Simulation summary

When MoOI3(ads) → MoOI2(ads) + I(ads) on Mo(110) at a Si precoverage of 14.3 nm⁻² (simulation cell of 1.12 nm² in the surface plane) is calculated with optB88-vdW//rev-vdW-DF2 (remark: the same calculation in rev-vdW-DF2 missed its lab check on clean surfaces' barriers), the E_TS − E_IS, with the adsorbed reactant as initial state is 0.48 eV and the E_TS(covered) − E_TS(clean), both relative to the gas phase is 3.99 eV.

When loss of one H atom from adsorbed CHNH to the surface, forming HCN* and H*, on Al-terminated CuAl2(001) (θ phase) is calculated with r²SCAN+rVV10//rev-vdW-DF2 (remark: the same calculation in rev-vdW-DF2 missed its lab check), the E_TS − E_IS, with the adsorbed reactant as initial state is 1.85 eV.

We ran rev-vdW-DF2 on RuO4* → RuO3* + O* on Ru(0001) already carrying 7.9 × 10¹⁴ NH/cm² (simulation cell of 1.02 nm² in the surface plane) (remark: this method missed its lab check on clean surfaces' barriers; the layer rearranges into a higher form than its reference, and a lower one may exist; an adsorbed state may be short-lived) and found that its E_TS − E_IS, with the adsorbed reactant as initial state is 0.03 eV.

We ran rev-vdW-DF2 on dissociation of adsorbed cyclo[CH2CH2CH2CH2CH2] into cyclo[CH2CH2CH2CH2CH]* and H* on Al/Co-terminated CoAl(110) (remark: this method missed its lab check) and found that its E_TS − E_IS, with the adsorbed reactant as initial state is 0.64 eV and its E_a,app (from the gas-phase reactant) is 0.11 eV.

We ran rev-vdW-DF2 on MoI* dissociation to Mo* and I* on the Si-terminated (112) surface of tetragonal MoSi2 (remark: this method missed its lab check) and found that its E_TS − E_IS, with the adsorbed reactant as initial state is 0.79 eV.

When the reaction CH2CHCH2* → CH2CHCH* + H* on Co(0001) is calculated with r²SCAN+rVV10//rev-vdW-DF2 (remark: the same calculation in rev-vdW-DF2 missed its lab check), the E_TS − E_IS, with the adsorbed reactant as initial state is 0.70 eV.

We ran RPBE//rev-vdW-DF2 on cyclo[C(CH3)CH2CH2CH2CH2]* → cyclo[C(CH3)CH2CH2CH2CH]* + H* on Si-terminated PtSi(011) (b < a < c) and found that its E_TS − E_IS, with the adsorbed reactant as initial state is 1.14 eV.

When the reaction Rh(acac)(CO)2* → Rh(CO)2* + acac* on Rh(111) precovered with 10.2 O per nm² (1.57 nm² cell, acac: acetylacetonate) is calculated with RPBE//rev-vdW-DF2 (remark: a lower path may have been missed; the reactant is unbound in this method, so this means little), the E_TS − E_IS, with the adsorbed reactant as initial state is 1.65 eV.